Computed values

r2SCAN+rVV10 run on Ba3Pt2Sb2 (R-3m) finished: energy of formation = -1.0 eV/atom
DFT (r2SCAN) run on copper chromium disulfide (R3m) finished: energy of formation = -0.8 eV/atom
r2SCAN+rVV10 run on Ba3In2I8 (C2) finished: energy of formation = -1.6 eV/atom
DFT (r2SCAN) run on IrBO3 (R-3c) finished: energy of formation = -1.6 eV/atom
DFT (r2SCAN) run on Ca4NiO6 (R-3c) finished: energy of formation = -2.6 eV/atom
DFT (PBEsol) run on Mg2HfAl5B4 (P-6m2) finished: energy of formation = -0.2 eV/atom
r2SCAN+rVV10 run on thallium tungstate (F-43m) finished: energy of formation = -1.4 eV/atom; vs lab value: Tl2WO4 (phase not stated): formation enthalpy = -1159 kJ/mol (298 K)
DFT (r2SCAN) run on SrTe2O6 (Ima2) finished: energy of formation = -1.6 eV/atom